Relaxed structures from a DFT study of these cases:
- C on Si's site with added H near the interface of SiO2 on 4H-SiC(11-20)
- C on Si's site near the interface of SiO2 on 4H-SiC(11-20)

They can include metastable forms and reference structures, such as a clean host or a free molecule. Learned potentials proposed many of the starting structures, and made any amorphous part.

A periodic cell (C81H5O57Si105, charge +2, net moment 1 μB), relaxed in r2SCAN:
248
Lattice="10.6618 0 0 0 10.0772 0 0.455 0.5969 26.1351" pbc="T T T"
C 8.101 2.122 0.514
Si 2.8 0.166 0.616
C 2.821 2.088 0.58
C 6.414 9.528 0.603
Si 8.115 0.22 0.702
Si 4.569 5.196 0.713
C 4.549 7.086 0.654
C 10.044 7.229 0.733
Si 6.341 7.632 0.654
Si 1.016 2.644 0.766
Si 6.326 2.731 0.763
C 0.931 4.539 0.775
C 6.334 4.603 0.811
Si 9.918 5.36 0.777
C 1.083 9.523 0.753
Si 1.171 7.677 0.88
Si 9.017 2.739 2.13
Si 0.121 0.18 2.219
Si 5.443 0.159 2.154
Si 3.695 2.678 2.181
C 3.681 4.561 2.237
C 7.264 7.117 2.218
Si 3.714 7.722 2.245
Si 9.04 7.78 2.226
C 3.67 9.626 2.193
C 9.008 9.667 2.223
C 5.459 2.047 2.257
C 0.116 2.064 2.26
C 9.023 4.629 2.264
Si 1.908 5.171 2.284
Si 7.245 5.232 2.304
C 1.977 7.042 2.368
Si 2.795 0.176 3.743
C 2.791 2.068 3.742
C 8.13 2.097 3.721
C 6.351 9.625 3.724
Si 8.122 0.204 3.751
Si 1.008 2.689 3.791
Si 6.348 2.691 3.781
C 1.012 4.57 3.819
C 6.344 4.581 3.816
Si 4.573 5.208 3.777
Si 9.905 5.222 3.8
C 4.605 7.108 3.775
C 9.908 7.123 3.782
Si 1.029 7.728 3.817
Si 6.372 7.741 3.758
C 1.022 9.618 3.765
Si 0.127 0.176 5.304
Si 5.458 0.176 5.281
C 0.125 2.067 5.33
C 5.46 2.069 5.325
Si 3.681 2.691 5.291
Si 9.013 2.701 5.288
C 3.683 4.581 5.322
C 9.013 4.588 5.333
Si 1.908 5.211 5.334
Si 7.238 5.217 5.335
C 1.915 7.106 5.349
C 7.245 7.113 5.312
Si 3.692 7.732 5.303
Si 9.016 7.743 5.309
C 3.683 9.621 5.296
C 9.007 9.633 5.302
Si 2.792 0.175 6.834
Si 8.121 0.181 6.836
C 2.793 2.07 6.845
C 8.122 2.074 6.846
C 4.577 7.108 6.847
Si 6.35 7.737 6.835
C 6.343 9.626 6.841
Si 1.014 2.693 6.862
Si 6.346 2.695 6.86
C 1.018 4.581 6.879
C 6.348 4.584 6.882
Si 4.574 5.214 6.851
Si 9.905 5.217 6.855
C 9.906 7.113 6.856
Si 1.02 7.734 6.863
C 1.014 9.623 6.857
C 5.456 2.076 8.421
C 10.785 2.07 8.419
Si 3.677 2.692 8.38
Si 9.009 2.695 8.384
C 3.686 4.58 8.403
C 9.016 4.583 8.399
Si 1.911 5.213 8.401
Si 7.243 5.218 8.402
C 1.91 7.108 8.406
C 7.24 7.114 8.385
Si 3.684 7.733 8.37
Si 9.016 7.737 8.379
C 3.677 9.621 8.388
C 9.005 9.625 8.39
Si 5.452 10.259 8.378
Si 10.784 10.253 8.389
C 2.787 2.062 9.927
C 8.115 2.069 9.941
Si 4.585 5.213 9.92
Si 9.911 5.211 9.915
C 4.58 7.105 9.912
C 9.911 7.106 9.925
Si 1.019 7.732 9.926
Si 6.35 7.746 9.897
C 1.003 9.623 9.946
C 6.332 9.636 9.938
Si 2.78 10.247 9.918
Si 8.115 10.253 9.918
Si 1.008 2.688 9.957
Si 6.346 2.699 9.959
C 1.026 4.575 9.958
C 6.359 4.588 9.978
C 7.27 7.13 11.433
Si 3.677 7.725 11.418
Si 9.045 7.742 11.449
C 10.765 2.074 11.536
Si 3.664 2.67 11.454
Si 8.994 2.684 11.47
C 3.707 4.554 11.473
C 9.024 4.573 11.461
Si 1.928 5.206 11.477
Si 7.275 5.253 11.476
C 1.912 7.097 11.469
C 3.667 9.611 11.475
C 8.995 9.623 11.472
Si 5.433 10.266 11.474
Si 10.773 10.252 11.482
C 5.454 2.103 11.551
C 2.733 2.013 12.945
Si 9.97 5.207 12.938
C 4.61 7.044 12.91
Si 6.34 7.743 12.902
C 8.069 2.036 13.023
Si 4.544 5.19 12.995
C 9.936 7.077 12.998
Si 1.056 7.726 13.014
C 0.98 9.594 13.032
C 6.284 9.618 13.021
Si 2.749 10.209 13.009
Si 8.065 10.201 13.001
Si 1.003 2.687 13.088
Si 6.34 2.711 13.126
C 1.104 4.593 13.066
C 6.442 4.708 13.16
C 6.804 5.518 14.354
Si 3.825 7.669 14.42
Si 3.538 2.554 14.469
Si 8.975 2.672 14.467
C 9.296 4.476 14.462
C 7.148 6.954 14.452
C 2.054 7.187 14.547
Si 8.981 7.577 14.51
C 8.923 9.45 14.485
C 3.708 9.507 14.526
Si 10.654 10.134 14.535
C 10.713 1.957 14.621
C 3.71 4.483 14.593
Si 1.96 5.316 14.615
Si 5.442 10.187 14.621
C 5.35 2.033 14.653
H 8.457 9.833 15.4
O 6.445 5.041 15.55
H 2.847 2.096 15.69
O 4.713 7.179 15.791
O 6.208 9.364 15.835
O 3.028 9.456 15.842
Si 5.014 4.263 15.862
O 1.005 5.039 15.903
O 9.621 6.834 15.858
O 0.508 9.392 15.896
O 8.419 2.305 15.98
O 0.316 2.352 16.026
O 5.475 2.707 15.995
Si 10.041 5.247 15.957
Si 6.272 7.734 16.008
Si 1.757 8.373 15.988
Si 9.657 2.741 16.972
O 9.59 4.365 17.245
H 4.26 5.769 17.348
O 4.547 4.831 17.421
O 6.928 7.37 17.441
O 1.673 7.539 17.357
O 9.635 1.998 18.364
Si 7.189 8.062 18.928
Si 1.735 7.783 18.959
O 8.624 8.822 18.952
Si 4.627 4.267 19.109
O 5.879 8.996 19.105
O 3.936 2.853 19.161
O 3.317 8.056 19.184
O 0.632 8.897 19.338
O 6.192 4.249 19.355
O 3.818 10.46 19.544
O 1.431 6.452 19.835
Si 4.438 9.021 19.837
O 3.803 5.387 19.853
Si 9.338 2.066 19.951
Si 9.836 9.165 20.009
Si 3.319 1.736 20.185
O 1.726 1.937 20.213
O 7.791 2.401 20.232
O 7.21 7.026 20.15
O 9.706 0.612 20.489
O 10.214 3.179 20.716
Si 6.934 3.664 20.709
Si 2.493 5.7 20.804
Si 1.036 2.936 21.296
O 1.844 4.339 21.332
O 7.778 4.853 21.357
O 9.72 8.341 21.378
O 4.604 8.644 21.392
Si 7.195 6.335 21.623
O 3.752 1.81 21.727
O 5.78 3.282 21.738
O 3.043 6.604 22.019
O 5.663 6.349 22.154
Si 4.43 7.376 22.394
Si 5 2.212 22.664
O 1.05 2.292 22.781
O 8.111 7 22.762
Si 8.996 8.351 22.826
O 5.913 0.935 22.955
O 8 9.586 23.102
Si 7.2 0.664 23.912
O 8.073 2.035 23.912
O 4.421 7.911 23.904
O 4.51 2.894 24.021
O 10.043 3.759 24.018
O 10.149 8.29 23.959
Si 0.862 3.131 24.16
O 2.221 4.031 24.33
O 7.592 4.566 24.426
Si 8.647 3.308 24.739
Si 3.632 3.674 25.121
Si 3.963 8.362 25.382
Si 10.304 8.989 25.404
O 6.474 10.468 25.362
O 4.321 5.099 25.521
Si 7.769 5.797 25.503
O 7.453 7.422 25.462
O 0.967 9.965 25.526
O 3.873 10 25.477
O 9.145 10.12 25.512
O 0.757 2.459 25.632
H 6.007 2.884 25.738
O 9.38 5.643 25.673
O 2.474 7.75 25.696
H 1.913 5.535 26.041

A periodic cell (C81H5O57Si105, charge +1), relaxed in r2SCAN:
248
Lattice="10.6618 0 0 0 10.0772 0 0.455 0.5969 26.1351" pbc="T T T"
C 8.099 2.119 0.518
Si 2.798 0.164 0.617
C 2.815 2.086 0.587
C 4.545 7.083 0.647
C 6.412 9.524 0.61
Si 8.113 0.217 0.707
Si 4.567 5.193 0.713
C 10.044 7.227 0.737
Si 6.338 7.628 0.657
Si 1.012 2.64 0.764
Si 6.325 2.729 0.765
C 0.928 4.536 0.777
C 6.333 4.601 0.813
Si 9.916 5.357 0.78
C 1.081 9.52 0.755
Si 1.17 7.675 0.882
Si 9.015 2.736 2.132
Si 0.119 0.178 2.222
Si 5.442 0.156 2.158
Si 3.691 2.676 2.184
C 3.68 4.559 2.238
C 7.262 7.114 2.22
Si 3.713 7.719 2.243
Si 9.039 7.777 2.229
C 3.668 9.623 2.193
C 9.007 9.664 2.226
C 5.456 2.045 2.258
C 0.113 2.061 2.26
C 9.021 4.627 2.267
Si 1.906 5.168 2.286
Si 7.243 5.229 2.306
C 1.976 7.039 2.369
Si 2.795 0.173 3.746
C 2.789 2.066 3.743
C 8.128 2.094 3.721
C 6.35 9.622 3.726
Si 8.121 0.201 3.755
Si 1.007 2.686 3.792
Si 6.345 2.688 3.782
C 1.011 4.568 3.82
C 6.343 4.578 3.816
Si 4.572 5.206 3.78
Si 9.904 5.219 3.803
C 4.604 7.106 3.774
C 9.908 7.121 3.783
Si 1.029 7.725 3.82
Si 6.372 7.738 3.761
C 1.021 9.615 3.766
Si 0.127 0.174 5.308
Si 5.458 0.173 5.284
C 0.123 2.065 5.33
C 5.459 2.066 5.322
Si 3.679 2.689 5.295
Si 9.011 2.699 5.29
C 3.682 4.58 5.323
C 9.013 4.586 5.334
Si 1.907 5.209 5.339
Si 7.236 5.214 5.338
C 7.245 7.111 5.312
Si 3.692 7.73 5.306
Si 9.017 7.74 5.314
C 3.682 9.619 5.296
C 9.007 9.631 5.302
C 1.915 7.104 5.351
Si 2.793 0.174 6.839
Si 8.121 0.179 6.839
C 2.791 2.068 6.845
C 8.121 2.073 6.843
C 4.577 7.106 6.848
Si 6.351 7.734 6.841
C 6.344 9.623 6.838
Si 1.013 2.692 6.865
Si 6.343 2.692 6.86
C 1.018 4.58 6.88
C 6.348 4.582 6.88
Si 4.573 5.211 6.859
Si 9.904 5.215 6.862
C 9.907 7.112 6.858
Si 1.022 7.733 6.869
C 1.014 9.621 6.857
C 5.454 2.071 8.41
C 10.784 2.071 8.417
Si 3.676 2.691 8.386
Si 9.008 2.695 8.386
C 3.686 4.58 8.406
C 9.016 4.584 8.402
Si 1.912 5.212 8.409
Si 7.239 5.214 8.408
C 1.912 7.108 8.408
C 7.241 7.11 8.385
Si 3.687 7.731 8.377
Si 9.016 7.735 8.384
C 3.677 9.619 8.388
C 9.007 9.623 8.386
Si 5.453 10.254 8.38
Si 10.785 10.254 8.393
C 2.785 2.065 9.928
C 8.113 2.07 9.933
Si 4.575 5.208 9.941
Si 9.915 5.211 9.924
C 4.58 7.103 9.912
C 9.917 7.107 9.927
Si 1.026 7.734 9.935
Si 6.354 7.736 9.908
C 1.007 9.625 9.944
C 6.335 9.627 9.932
Si 2.785 10.249 9.925
Si 8.114 10.254 9.915
Si 1.01 2.693 9.959
Si 6.336 2.693 9.953
C 1.029 4.581 9.961
C 6.351 4.58 9.967
C 7.275 7.109 11.433
Si 3.691 7.72 11.432
Si 9.038 7.744 11.443
C 5.443 2.088 11.522
C 10.766 2.082 11.53
Si 3.659 2.683 11.465
Si 8.997 2.691 11.463
C 3.702 4.565 11.499
C 9.028 4.579 11.459
Si 1.92 5.21 11.499
Si 7.26 5.219 11.485
C 1.917 7.106 11.477
C 3.666 9.611 11.476
C 8.999 9.626 11.462
Si 5.434 10.257 11.474
Si 10.777 10.262 11.479
C 4.628 7.04 12.908
Si 6.364 7.701 12.936
C 2.725 2.037 12.961
C 8.067 2.043 12.995
Si 4.608 5.173 13.041
Si 9.9 5.229 12.975
C 9.951 7.11 13.012
Si 1.072 7.747 13.022
C 0.984 9.622 13.034
C 6.297 9.601 13.005
Si 2.76 10.235 13.015
Si 8.056 10.228 12.974
Si 0.998 2.718 13.087
Si 6.335 2.716 13.082
C 1.043 4.617 13.08
C 6.457 4.652 13.139
C 7.251 5.309 14.4
C 7.25 6.945 14.449
Si 3.85 7.663 14.414
Si 8.925 7.696 14.419
Si 3.574 2.589 14.485
Si 8.89 2.752 14.452
C 8.816 4.694 14.458
C 3.72 9.509 14.514
C 8.93 9.531 14.472
Si 10.65 10.206 14.513
C 5.373 2.025 14.608
C 10.649 2.048 14.606
C 3.723 4.499 14.619
Si 1.958 5.317 14.616
C 2.061 7.197 14.557
Si 5.465 10.183 14.61
H 8.425 9.905 15.369
O 6.577 4.998 15.611
H 2.877 2.09 15.686
O 4.743 7.191 15.743
O 0.824 5.062 15.786
O 6.242 9.329 15.8
O 3.041 9.488 15.842
O 5.499 2.708 15.906
Si 5.099 4.322 15.925
Si 9.881 5.2 15.914
O 0.502 9.408 15.861
O 8.381 2.308 15.965
O 10.934 2.401 16.029
O 9.6 6.923 15.957
Si 6.302 7.678 15.964
Si 1.789 8.411 15.968
H 10.099 7.479 16.589
Si 9.602 2.725 16.974
O 9.507 4.359 17.237
O 1.527 7.586 17.337
O 4.617 4.724 17.398
O 6.982 7.367 17.412
O 9.589 1.989 18.366
Si 1.718 7.799 18.946
Si 7.186 8.037 18.904
O 8.638 8.791 18.931
Si 4.636 4.326 18.963
O 3.284 8.129 19.109
O 5.879 8.97 19.081
O 3.944 2.906 19.215
O 6.179 4.28 19.407
O 0.617 8.91 19.357
O 3.883 10.502 19.552
O 3.823 5.411 19.823
O 1.438 6.465 19.816
Si 4.434 9.032 19.8
Si 9.305 2.068 19.961
Si 9.819 9.164 20.016
Si 3.35 1.773 20.186
O 1.741 1.912 20.218
O 7.231 7.034 20.155
O 7.771 2.411 20.261
O 9.663 0.608 20.493
O 10.219 3.168 20.698
Si 6.902 3.68 20.726
Si 2.526 5.687 20.752
Si 1.047 2.933 21.271
O 1.842 4.341 21.294
O 7.781 4.851 21.382
O 9.707 8.342 21.386
O 4.577 8.623 21.352
Si 7.194 6.332 21.62
O 3.747 1.815 21.747
O 5.811 3.28 21.818
O 3.034 6.585 22.001
O 5.666 6.36 22.16
Si 4.413 7.367 22.367
Si 4.995 2.202 22.679
O 1.045 2.307 22.77
O 8.106 6.994 22.773
Si 8.988 8.343 22.833
O 5.895 0.91 22.973
O 7.996 9.58 23.117
Si 7.188 0.657 23.916
O 8.064 2.026 23.922
O 4.396 7.916 23.882
O 10.036 3.757 24.024
O 10.145 8.286 23.964
O 4.5 2.859 24.053
Si 0.86 3.135 24.151
O 2.218 4.035 24.333
O 7.588 4.561 24.433
Si 8.641 3.301 24.739
Si 3.626 3.667 25.125
Si 3.958 8.358 25.367
Si 10.302 8.985 25.407
O 6.47 10.463 25.373
O 4.32 5.092 25.524
Si 7.768 5.794 25.503
O 7.452 7.42 25.466
O 0.966 9.961 25.528
O 3.867 9.996 25.477
O 9.144 10.116 25.521
O 0.759 2.458 25.625
H 6.007 2.882 25.739
O 9.379 5.644 25.675
O 2.471 7.747 25.697
H 1.91 5.531 26.042

A periodic cell (C81H5O57Si105, charge +1), relaxed in r2SCAN:
248
Lattice="10.6618 0 0 0 10.0772 0 0.455 0.5969 26.1351" pbc="T T T"
C 8.097 2.115 0.516
Si 2.797 0.161 0.619
C 2.813 2.082 0.586
C 6.41 9.519 0.607
Si 8.111 0.213 0.706
Si 4.564 5.189 0.714
C 4.544 7.079 0.652
C 10.042 7.224 0.735
Si 6.336 7.624 0.657
Si 1.009 2.636 0.763
Si 6.322 2.725 0.763
C 0.925 4.533 0.777
C 6.33 4.596 0.812
Si 9.914 5.354 0.779
C 1.08 9.517 0.758
Si 1.169 7.672 0.883
Si 9.011 2.732 2.132
Si 0.116 0.174 2.222
Si 5.438 0.152 2.156
Si 3.688 2.671 2.183
C 3.676 4.555 2.238
C 7.259 7.109 2.22
Si 3.71 7.714 2.245
Si 9.036 7.773 2.228
C 3.666 9.619 2.195
C 9.003 9.66 2.225
C 5.453 2.04 2.256
C 0.109 2.058 2.259
C 9.018 4.623 2.265
Si 1.902 5.164 2.286
Si 7.239 5.225 2.305
C 1.973 7.035 2.369
Si 2.79 0.169 3.747
C 2.784 2.061 3.743
C 8.123 2.09 3.72
C 6.346 9.618 3.725
Si 8.116 0.197 3.754
Si 1.002 2.682 3.791
Si 6.341 2.683 3.781
C 1.006 4.563 3.819
C 6.338 4.574 3.815
Si 4.567 5.201 3.781
Si 9.899 5.215 3.803
C 4.599 7.101 3.776
C 9.903 7.117 3.783
Si 1.024 7.721 3.82
Si 6.367 7.734 3.762
C 1.016 9.611 3.766
Si 0.121 0.169 5.307
Si 5.452 0.168 5.284
C 0.117 2.06 5.328
C 5.452 2.061 5.32
Si 3.673 2.684 5.295
Si 9.005 2.694 5.289
C 3.676 4.575 5.323
C 9.007 4.581 5.332
Si 1.901 5.204 5.339
Si 7.23 5.209 5.337
C 7.239 7.106 5.312
Si 3.686 7.725 5.308
Si 9.011 7.735 5.312
C 3.676 9.614 5.298
C 9.001 9.626 5.301
C 1.909 7.1 5.35
Si 2.785 0.168 6.839
Si 8.114 0.174 6.838
C 2.784 2.063 6.844
C 8.114 2.067 6.841
Si 6.344 7.729 6.842
C 6.337 9.617 6.838
Si 1.005 2.687 6.864
Si 6.336 2.687 6.859
C 1.01 4.575 6.878
C 6.34 4.576 6.878
Si 4.566 5.206 6.859
Si 9.896 5.21 6.86
C 4.57 7.101 6.85
C 9.899 7.107 6.856
Si 1.014 7.728 6.867
C 1.007 9.616 6.856
C 5.445 2.065 8.408
C 10.775 2.066 8.415
Si 3.667 2.685 8.385
Si 8.998 2.69 8.385
C 3.677 4.574 8.406
C 9.007 4.578 8.398
Si 1.902 5.206 8.408
Si 7.231 5.208 8.407
C 1.903 7.102 8.407
C 7.232 7.104 8.386
Si 3.678 7.725 8.379
Si 9.008 7.729 8.383
C 3.669 9.614 8.391
C 8.998 9.618 8.386
Si 5.444 10.248 8.38
Si 10.776 10.249 8.392
C 2.775 2.059 9.928
C 8.102 2.063 9.93
Si 4.566 5.2 9.942
Si 9.903 5.206 9.921
C 4.572 7.096 9.917
C 9.905 7.102 9.923
Si 1.013 7.729 9.931
Si 6.346 7.73 9.91
C 0.996 9.62 9.943
C 6.325 9.621 9.933
Si 2.774 10.244 9.927
Si 8.105 10.248 9.917
Si 0.999 2.688 9.958
Si 6.328 2.686 9.951
C 1.019 4.575 9.957
C 6.34 4.574 9.965
C 7.261 7.101 11.434
Si 3.676 7.715 11.428
Si 9.028 7.737 11.447
C 5.432 2.082 11.522
C 10.755 2.076 11.525
Si 3.649 2.677 11.464
Si 8.984 2.684 11.463
C 3.691 4.56 11.5
C 9.015 4.572 11.451
Si 1.905 5.204 11.496
Si 7.251 5.21 11.482
C 1.907 7.102 11.473
C 3.657 9.605 11.484
C 8.987 9.619 11.461
Si 5.427 10.252 11.473
Si 10.762 10.258 11.478
C 4.624 7.026 12.925
Si 6.366 7.699 12.939
C 2.712 2.036 12.961
C 8.058 2.031 12.996
Si 4.597 5.152 13.045
Si 9.878 5.226 12.973
C 9.928 7.105 12.993
Si 1.032 7.742 13.005
C 0.968 9.62 13.033
C 6.29 9.593 13.005
Si 2.735 10.238 13.014
Si 8.06 10.215 12.988
Si 0.978 2.718 13.085
Si 6.332 2.706 13.079
C 1.028 4.611 13.067
C 6.445 4.646 13.137
Si 3.759 7.69 14.335
C 8.798 4.686 14.447
C 7.252 5.302 14.392
C 7.242 6.943 14.441
Si 3.558 2.58 14.486
Si 8.876 2.768 14.451
C 2.022 7.191 14.548
Si 8.985 7.653 14.501
C 3.707 9.505 14.523
C 8.932 9.512 14.478
Si 10.634 10.221 14.52
C 5.36 2.013 14.605
C 10.635 2.062 14.602
C 3.713 4.492 14.628
Si 1.921 5.297 14.612
Si 5.457 10.176 14.594
H 8.453 9.902 15.383
O 6.557 5.005 15.611
H 2.869 2.069 15.687
O 0.81 5.042 15.776
O 4.724 7.186 15.819
O 6.22 9.312 15.797
O 5.499 2.683 15.912
Si 5.103 4.29 15.923
Si 9.859 5.316 15.906
O 9.631 6.942 15.871
O 3.069 9.402 15.864
O 0.541 9.497 15.878
O 8.375 2.332 15.966
O 10.927 2.413 16.018
Si 6.429 7.694 15.964
Si 1.722 8.404 15.968
H 4.23 7.164 16.66
Si 9.601 2.791 16.958
O 9.494 4.415 17.21
O 1.664 7.559 17.332
O 4.63 4.745 17.396
O 6.982 7.373 17.44
O 9.592 2.054 18.354
Si 1.761 7.781 18.94
Si 7.219 8.062 18.93
Si 4.663 4.302 18.961
O 8.649 8.83 18.952
O 3.346 8.082 19.116
O 5.901 8.988 19.093
O 3.974 2.875 19.181
O 0.659 8.893 19.336
O 6.206 4.25 19.395
O 3.853 10.474 19.556
O 3.853 5.378 19.832
O 1.478 6.454 19.818
Si 4.457 9.029 19.819
Si 9.337 2.09 19.948
Si 9.866 9.18 19.999
Si 3.358 1.769 20.173
O 1.754 1.931 20.209
O 7.245 7.039 20.161
O 7.799 2.394 20.289
O 9.742 0.633 20.458
O 10.238 3.192 20.701
Si 6.927 3.669 20.728
Si 2.557 5.677 20.761
Si 1.062 2.941 21.274
O 1.87 4.34 21.316
O 7.799 4.85 21.373
O 9.742 8.372 21.379
O 4.608 8.63 21.371
Si 7.222 6.331 21.624
O 3.768 1.82 21.73
O 5.827 3.287 21.819
O 3.07 6.582 22.001
O 5.698 6.365 22.176
Si 4.442 7.367 22.38
Si 5.007 2.206 22.675
O 1.054 2.303 22.769
O 8.148 6.995 22.761
Si 9.014 8.355 22.82
O 5.902 0.912 22.969
O 8.006 9.579 23.108
Si 7.195 0.653 23.913
O 8.069 2.023 23.922
O 4.41 7.912 23.893
O 4.499 2.859 24.046
O 10.038 3.753 24.022
O 10.161 8.294 23.96
Si 0.862 3.131 24.15
O 2.218 4.033 24.335
O 7.589 4.558 24.431
Si 8.643 3.299 24.738
Si 3.627 3.664 25.124
Si 3.959 8.356 25.373
Si 10.304 8.985 25.407
O 6.472 10.456 25.367
O 4.319 5.089 25.524
Si 7.766 5.791 25.503
O 7.448 7.415 25.464
O 0.966 9.961 25.531
O 3.868 9.994 25.48
O 9.143 10.113 25.519
O 0.757 2.454 25.624
H 6.005 2.877 25.737
O 9.377 5.641 25.674
O 2.47 7.746 25.698
H 1.907 5.528 26.042

A periodic cell (C81H5O57Si105, charge +1), relaxed in r2SCAN:
248
Lattice="10.6618 0 0 0 10.0772 0 0.455 0.5969 26.1351" pbc="T T T"
C 8.099 2.117 0.519
Si 2.798 0.161 0.62
C 2.812 2.083 0.592
C 6.412 9.522 0.609
Si 8.113 0.215 0.707
Si 4.566 5.19 0.714
C 4.545 7.08 0.652
C 10.043 7.225 0.736
Si 6.338 7.626 0.657
Si 1.009 2.637 0.766
Si 6.324 2.727 0.765
C 0.927 4.533 0.778
C 6.332 4.599 0.814
Si 9.916 5.355 0.78
C 1.081 9.517 0.757
Si 1.169 7.672 0.883
Si 9.014 2.733 2.134
Si 0.119 0.174 2.223
Si 5.441 0.153 2.158
Si 3.69 2.672 2.186
C 3.679 4.556 2.24
C 7.262 7.111 2.22
Si 3.713 7.715 2.245
Si 9.039 7.774 2.228
C 3.668 9.62 2.196
C 9.007 9.661 2.226
C 5.456 2.042 2.258
C 0.112 2.058 2.262
C 9.021 4.624 2.267
Si 1.906 5.165 2.286
Si 7.243 5.227 2.306
C 1.976 7.036 2.37
Si 2.795 0.17 3.748
C 2.789 2.062 3.746
C 8.128 2.091 3.722
C 6.35 9.619 3.726
Si 8.121 0.198 3.755
Si 1.007 2.683 3.794
Si 6.345 2.685 3.782
C 1.011 4.564 3.82
C 6.343 4.575 3.816
Si 4.572 5.202 3.781
Si 9.904 5.216 3.803
C 4.604 7.102 3.775
C 9.908 7.118 3.782
Si 1.029 7.722 3.82
Si 6.372 7.735 3.761
C 1.021 9.612 3.767
Si 0.128 0.17 5.309
Si 5.458 0.17 5.284
C 0.124 2.061 5.332
C 5.458 2.063 5.322
Si 3.68 2.686 5.297
Si 9.012 2.696 5.29
C 3.683 4.576 5.324
C 9.013 4.583 5.333
Si 1.908 5.205 5.339
Si 7.237 5.211 5.337
C 7.246 7.107 5.311
Si 3.693 7.726 5.307
Si 9.017 7.737 5.312
C 3.683 9.615 5.298
C 9.008 9.628 5.302
C 1.915 7.101 5.35
Si 2.793 0.169 6.841
Si 8.122 0.175 6.839
C 2.792 2.064 6.849
C 8.122 2.068 6.843
C 4.578 7.103 6.848
Si 6.353 7.73 6.84
C 6.345 9.618 6.838
Si 1.014 2.688 6.867
Si 6.345 2.689 6.859
C 1.019 4.577 6.88
C 6.349 4.577 6.878
Si 4.574 5.208 6.859
Si 9.905 5.212 6.859
C 9.908 7.108 6.855
Si 1.023 7.729 6.868
C 1.015 9.618 6.857
C 5.455 2.065 8.409
C 10.786 2.067 8.42
Si 3.677 2.687 8.389
Si 9.01 2.691 8.384
C 3.687 4.575 8.407
C 9.018 4.579 8.398
Si 1.913 5.208 8.408
Si 7.242 5.21 8.404
C 1.914 7.104 8.406
C 7.243 7.106 8.382
Si 3.688 7.726 8.377
Si 9.019 7.731 8.383
C 3.679 9.615 8.39
C 9.009 9.619 8.386
Si 5.454 10.248 8.38
Si 10.786 10.25 8.394
C 2.786 2.059 9.936
C 8.115 2.064 9.931
Si 6.34 2.689 9.947
Si 4.579 5.205 9.939
Si 9.918 5.209 9.918
C 4.583 7.099 9.911
C 9.918 7.104 9.921
Si 1.026 7.729 9.933
Si 6.358 7.73 9.907
C 1.008 9.621 9.945
C 6.338 9.622 9.931
Si 2.786 10.243 9.928
Si 8.118 10.247 9.918
Si 1.011 2.69 9.962
C 1.033 4.577 9.96
C 6.353 4.575 9.964
C 9.034 4.573 11.45
C 7.28 7.104 11.427
Si 3.692 7.715 11.432
Si 9.047 7.738 11.449
C 5.441 2.081 11.518
C 10.773 2.077 11.538
Si 3.659 2.678 11.469
Si 9.002 2.687 11.458
C 3.704 4.558 11.501
Si 1.921 5.21 11.498
Si 7.271 5.217 11.473
C 1.921 7.104 11.474
C 3.67 9.608 11.481
C 9.003 9.622 11.461
Si 5.439 10.245 11.472
Si 10.78 10.255 11.484
C 4.632 7.035 12.905
Si 6.379 7.687 12.938
C 2.736 2.031 12.987
C 8.066 2.031 12.989
Si 6.348 2.715 13.049
Si 4.621 5.175 13.024
Si 9.903 5.239 12.967
C 9.951 7.112 12.996
Si 1.063 7.742 13.019
C 0.985 9.623 13.037
C 6.307 9.589 13.001
Si 2.759 10.219 13.024
Si 8.074 10.207 12.988
Si 0.992 2.72 13.101
C 1.05 4.613 13.075
C 6.465 4.648 13.131
Si 8.889 2.786 14.421
C 8.82 4.693 14.437
C 7.285 5.315 14.375
C 7.263 6.942 14.438
Si 3.846 7.645 14.416
Si 3.571 2.592 14.5
Si 8.988 7.651 14.504
C 3.723 9.491 14.52
C 8.943 9.512 14.479
Si 10.65 10.203 14.529
C 5.388 2.003 14.59
C 10.618 2.053 14.619
C 3.737 4.494 14.625
Si 1.927 5.323 14.624
C 2.057 7.193 14.553
Si 5.468 10.137 14.592
H 8.455 9.882 15.387
O 6.606 4.974 15.613
H 2.919 2.109 15.738
O 4.766 7.135 15.729
O 0.82 5.019 15.783
O 6.235 9.317 15.802
O 5.668 2.706 15.908
Si 5.08 4.475 15.913
Si 9.875 5.328 15.903
O 9.653 6.944 15.868
O 3.075 9.44 15.851
O 0.562 9.481 15.876
O 8.296 2.388 15.955
O 10.865 2.399 16.049
Si 6.327 7.661 15.956
Si 1.767 8.399 15.982
H 6.654 2.644 16.104
Si 9.555 2.816 16.975
O 9.471 4.434 17.207
O 1.642 7.565 17.343
O 4.622 4.691 17.413
O 6.966 7.353 17.417
O 9.473 2.069 18.357
Si 1.734 7.77 18.946
Si 7.19 8.032 18.902
O 8.616 8.816 18.946
Si 4.647 4.297 18.992
O 5.88 8.962 19.089
O 3.943 2.881 19.206
O 3.294 8.094 19.19
O 0.623 8.877 19.34
O 6.198 4.22 19.401
O 3.88 10.486 19.555
O 3.85 5.387 19.847
O 1.45 6.431 19.812
Si 4.444 9.021 19.827
Si 9.299 2.079 19.969
Si 9.831 9.162 19.991
O 7.231 7.014 20.145
Si 3.345 1.754 20.19
O 1.739 1.909 20.217
O 9.722 0.621 20.442
O 7.77 2.375 20.352
O 10.226 3.181 20.689
Si 6.901 3.663 20.758
Si 2.538 5.68 20.761
Si 1.05 2.933 21.271
O 1.863 4.33 21.31
O 7.778 4.845 21.39
O 9.715 8.367 21.379
O 4.612 8.64 21.385
Si 7.202 6.332 21.618
O 3.745 1.801 21.749
O 5.781 3.301 21.831
O 3.049 6.591 22
O 5.677 6.36 22.168
Si 4.427 7.369 22.377
Si 4.986 2.199 22.686
O 1.039 2.304 22.77
O 8.121 6.998 22.762
Si 8.996 8.352 22.823
O 5.901 0.918 22.97
O 7.999 9.583 23.116
Si 7.191 0.658 23.915
O 8.068 2.027 23.924
O 4.404 7.905 23.895
O 10.036 3.759 24.027
O 10.148 8.289 23.96
O 4.488 2.842 24.064
Si 0.858 3.132 24.152
O 2.216 4.033 24.336
O 7.588 4.56 24.434
Si 8.642 3.302 24.742
Si 3.621 3.664 25.132
Si 3.959 8.354 25.374
Si 10.303 8.983 25.405
O 6.472 10.462 25.371
O 4.319 5.087 25.527
Si 7.766 5.793 25.504
O 7.45 7.418 25.465
O 0.967 9.959 25.53
O 3.868 9.993 25.481
O 9.145 10.115 25.521
O 0.757 2.455 25.627
H 6.007 2.88 25.739
O 9.377 5.643 25.676
O 2.471 7.744 25.7
H 1.909 5.528 26.043
